{"formula": "a free-standing (110) film of 6 cation layers cut from tetragonal (P42/nmc) HfO2", "case": "indexed on a 3.6 × 3.6 × 5.2 Å cell, in-plane lattice relaxed, with areas as cut, bare, held to its symmetry", "xc": "r2SCAN on r2SCAN+rVV10 geometries", "remark": "not checked against measurements", "ΔE_bulk of the parent phase relative to the m-phase (P21/c) [meV per cation]": 147.5}
{"formula": "AgCdSb", "sg": "F-43m", "xc": "RPBE", "remark": "without dispersion, so weakly bound layers or chains may lie too far apart", "unit-cell edge length a [Å]": 6.773}
{"formula": "bare Ru(0001) surface", "case": "Zr atom (bonded to 4 Cl, and to Ru of the surface) of intact adsorbed ZrCl4, at a coverage of 0.99/nm²", "xc": "r2SCAN ΔSCF on r2SCAN+rVV10 geometries", "remark": "its lab check passed, but had no case like this; its calibration, in a metal, may not carry over; less sure for a transition metal in a compound", "Zr 3d5/2 BE (vs. E_F, one-point calibration to experiment) [eV]": 180.12}
{"formula": "substitutional Hf on one Si site 1.5 Å below the Si-terminated CoSi2(111) surface", "xc": "RPBE on rescaled rev-vdW-DF2 geometries", "remark": "the same calculation in rev-vdW-DF2 missed its lab check on pure metals; the thin clean slab is slightly more stable with its upper planes slid", "substitution energy of Hf for Si relative to bulk Hf and bulk Si [eV]": 0.40, "segregation energy relative to the equivalent site 6.1 Å below the surface (negative if this site is favored) [eV]": -0.02}
{"formula": "densified form of amorphous SiO2", "case": "one N2 molecule, diffusion bottleneck of a single cell, in an Si8O8 ring, centered 1.95 Å from the closest atom of the guest-free glass, closest contact d(N–O) = 2.39 Å", "xc": "PBE0-D3(BJ) on r2SCAN+rVV10 geometries", "remark": "not checked against measurements; the glass is a bond-switching model", "energy barrier for permeation from the gas phase to the highest saddle point on the most favourable path through the glass [eV]": 1.33, "energy barrier for diffusion along the easiest path through the glass (highest point minus lowest-energy site) [eV]": 1.57}
{"formula": "the aqueous oxidation of the Si-Si bond of SiH2(OH)-Si(OH)3 (a cluster model of silicon) by H2O2", "case": "3 further explicit waters, etchant at 1 mol/L, multistep oxidation", "xc": "PBE0-D3(BJ)/SMD//B3LYP-D4", "remark": "this method missed its lab check", "Gibbs free energy of activation ΔG‡ at 25 °C for the greatest climb from the reactants or any previously reached minimum [kJ/mol]": 73.7, "per-bond log10 TST rate (rate in s⁻¹) for 1 M etchant at T = 25 °C": -0.1}
{"formula": "fcc Ir(111) slab with one Ti adsorbate atom per surface supercell", "case": "slab supercell with a 102 Å² surface area per side", "xc": "PBEsol + Boltzmann transport", "remark": "the same calculation in r2SCAN missed its lab check", "diffuse scattering fraction 1 - p (0 for specular scattering)": 0.705, "surface-scattering contribution to the resistivity–thickness product per surface, thick-film limit [μΩ cm nm]": 4.14, "effective diffuse-scattering area per defect [Å²]": 17.4, "ρt (defective) − ρt (clean), scaled to an areal defect density of 1 nm⁻² [μΩ cm nm]": 1.02}
{"formula": "regular Al-Sn bond near the interface of amorphous Al2O3 on SnO(001)", "case": "0.7 Å into the SnO from interface 1, total charge 0, reaction: Al-Sn + H2 → Al-H + H-Sn", "xc": "HSE06+D3(BJ)", "remark": "one path at one site in one model; the reactants have a lower arrangement; not checked against measurements", "E_TS − E_IS [eV]": 2.69, "energy difference between final and initial states, E_f − E_i [eV]": 2.37}